{"compound": "LaCo5P2", "space_group": "Immm", "method": "r²SCAN", "lightness (L*)": 79, "CIELAB red-green coordinate a*": 0.00, "b*": 5, "CIELAB chroma": 5}
{"compound": "Rb2SiP4O13", "space_group": "P-1", "method": "r²SCAN", "hole effective mass along the a axis [m_e]": 6.3}